Calculated properties

We ran PBEsol on NbFeB3 in Cmcm and found that its atomic volume is 8.6 Å³ per atom.
We ran r2SCAN on tetragonal BaAuPb$_{2}$Bi in I4mm and found that its atomic volume is 32.9 Å³ per atom.
We ran r2SCAN on trigonal Ba$_{4}$Al$_{4}$Si$_{4}$H$_{3}$ in P3m1 and found that its atomic volume is 22.5 Å³ per atom.
When rhombohedral TlY(CO$_{3}$)$_{2}$ in R$\bar{3}$ is calculated with r2SCAN, the atomic volume is 14.7 Å³ per atom.
When double perovskite Ba$_{2}$CaTeO$_{6}$ is calculated with r2SCAN, the atomic volume is 14.8 Å³ per atom.
We ran PBEsol on rhombohedral KSc$_{3}$Bi$_{2}$Te$_{2}$ in R$\bar{3}$m and found that its atomic volume is 28.9 Å³ per atom.
We ran r2SCAN on cubic CaYPt$_{2}$ in Fm$\bar{3}$m and found that its atomic volume is 20.8 Å³ per atom.
When tetragonal Zr$_{2}$TiPt in P4$_{2}$/mmc is calculated with r2SCAN, the atomic volume is 18.8 Å³ per atom.
We ran r2SCAN on cubic Cd$_{2}$Pb in Fm$\bar{3}$m and found that its atomic volume is 29.0 Å³ per atom.
When tetragonal ScTiH$_{3}$ in P4/nmm is calculated with r2SCAN, the atomic volume is 9.3 Å³ per atom.
We ran PBEsol on rhombohedral Hf$_{5}$H$_{3}$ in R$\bar{3}$m and found that its atomic volume is 14.4 Å³ per atom.
We ran r2SCAN+rVV10 on orthorhombic LiCaN in Pnma and found that its atomic volume is 14.0 Å³ per atom.